Calculated properties

- gas-phase reaction Ru(guan)2 → Ru(guan) + guan, guan: N,N'-diisopropyl-2-dimethylamidoguanidinato: a collision-limit estimate on r2SCAN-D4//PBE0-D3(BJ) (remark: not checked against measurements; a ground state's spin is unsure) log10 of an upper bound on the high-pressure rate constant in s⁻¹ at 200 °C -25.5, log10 of an upper bound on the high-pressure rate constant in s⁻¹ at 300 °C -17.2, log10 of an upper bound on the high-pressure rate constant in s⁻¹ at 400 °C -11.4
- copper on Ru sites in the RuAl(110) / Ti-terminated TiN(111) coincidence interface, area per solute 1.64 nm², supercell with 13:21 surface cells, rotation angle 11.3°, in-plane strains in TiN of 1.7% and -1.2%: RPBE (remark: not checked against measurements; an idealized interface, with no sites tried inside the TiN) ΔE_seg for the lowest-energy segregation site, bulk RuAl substitutional reference (negative = attractive) 0.01 eV
- isolated neutral P–Hg diatomic system, ΔE = E_pair − ΣE_atom, lowest electronic state identified: scalar-relativistic MP2 (remark: not checked against measurements) pair potential V(r) at r = 1.1 Å 87.58 eV, pair potential V(r) at r = 1.2 Å 56.41 eV, pair potential V(r) at r = 1.3 Å 36.69 eV, pair potential V(r) at r = 1.4 Å 23.91 eV, pair potential V(r) at r = 1.5 Å 15.52 eV, pair potential V(r) at r = 1.6 Å 9.981 eV
- amorphous SiO2 with an orthorhombic Hf0.5Zr0.5O2(100) overlayer, Si atom (bonded to 3 O at 1.60 to 1.64 Å and 1 Si at 2.42 Å; 1.3 Å from the defect's centre; 3.5 Å into the amorphous SiO2 from the interface) at an O vacancy (charge 0; 3.3 Å into the amorphous SiO2 from the interface) in a stack: PBEsol ΔSCF on HSE06 geometries (remark: atoms' shifts narrowly missed their lab check; one small model of the interface; the alloy is an ordered stand-in; the frozen core made Si's shifts 12% too large in test molecules) silicon 2p binding energy minus its average over the interior of the amorphous SiO2 lacking the defect -0.46 eV, Si 2p binding energy shift due to initial-state effects, relative to the line averaged over the interior of the amorphous SiO2 before the defect is introduced 0.03 eV, final-state contribution to the Si 2p core-level shift relative to the mean line inside defect-free amorphous SiO2 -0.49 eV